Formula; Symmetry; Theory; Result
Ag₄Zn₃Zr₂; Fmmm; DFT-PBEsol; calculated energy band gap 0.00 eV
Bi₃S₂SbTe₄; Pm; PET-OMAD-S+D3(BJ) (machine-learned potential); lowest Γ-point phonon frequency excluding acoustic modes (imaginary reported as negative) 36.87 cm-1